At the rSCAN level, MgAgZn (space group I4mm) shows an average DOS within approximately ±0.2 eV of the Fermi level of 0.239 states/eV per atom and a mean Fermi speed of 11.98 10⁵ m/s. Experimentally, CrTe (P63/mmc) has an ordered moment of 2.45 μB (NiAs type, for Cr). At the MS-PBEl level, NiAs-type CrTe shows an average DOS within approximately ±0.2 eV of the Fermi level of 0.371 states/eV per atom, a degree of spin polarisation around E$_F$ of 95.81 % and a largest on-site spin moment of 3.892 μB. At the OFR2 level, Sn$_7$C (space group Pm) (+5.4% shear deformation between [001] and [010]) shows an average DOS within approximately ±0.2 eV of the Fermi level of 0.233 states/eV per atom. At the GGA-PBEsol level, YCdCu (space group I4mm) (on the lattice of YAgCu) shows an average DOS within approximately ±0.2 eV of the Fermi level of 0.554 states/eV per atom, a mean Fermi speed of 3.963 10⁵ m/s, a Drude plasma energy ħω_p averaged over directions of 4.094 eV, a Drude ħω_p (ab-plane component) of 4.222 eV, a Drude plasma energy ħω_p along the c axis of 3.826 eV and a ρ × λ (directional average) of 14.94 10⁻¹⁶ Ω m². At the AM05 level, Ti$_4$Fe (space group I4/m) (12 GPa) shows an average DOS within approximately ±0.2 eV of the Fermi level of 1.197 states/eV per atom. At the BEEF-vdW level, TiNb2Al (space group P42/mmc) shows an average DOS within approximately ±0.2 eV of the Fermi level of 1.420 states/eV per atom. At the GGA-PBEsol level, TiWAl (space group P6$_3$/mmc) shows an average DOS within approximately ±0.2 eV of the Fermi level of 0.547 states/eV per atom, a G$_{Hill}$ of 74.30 GPa, an E$_{VRH}$ of 196.6 GPa, an elastic constant C$_{11}$ of 303.4 GPa, an elastic constant C$_{12}$ of 166.7 GPa and an elastic constant C$_{13}$ of 69.41 GPa. At the HSE level, Sc$_2$AsSe (space group R-3m) shows an average DOS within approximately ±0.2 eV of the Fermi level of 0.337 states/eV per atom and a mean Fermi speed of 6.781 10⁵ m/s. At the LDA level, SrRhGa (space group P4/nmm) shows an average DOS within approximately ±0.2 eV of the Fermi level of 0.303 states/eV per atom, a G$_{Hill}$ of 31.18 GPa, an E$_{VRH}$ of 77.75 GPa, an elastic constant C$_{11}$ of 113.7 GPa, an elastic constant C$_{12}$ of 39.72 GPa and an elastic constant C$_{13}$ of 29.70 GPa. According to BEEF-vdW, SrAg2GeP (space group I4mm) has an average DOS within approximately ±0.2 eV of the Fermi level of 0.217 states/eV per atom. According to LDA, MgRh5 (space group P-62m) (+2% biaxial strain in the (0001) plane, other dimensions held) has an average DOS within approximately ±0.2 eV of the Fermi level of 1.357 states/eV per atom. According to N12-SX, Hf$_2$GaAs$_3$ (space group P-4m2) has an average DOS within approximately ±0.2 eV of the Fermi level of 0.235 states/eV per atom.